Calculated properties

Q: What does r²SCAN+rVV10 give for Y3AgS in No. 62?
A: The mean Bader basin volume (Y) is 20.0 Å³, the mean Bader basin volume (Ag) is 39.4 Å³ and the mean Bader basin volume (S) is 26.9 Å³.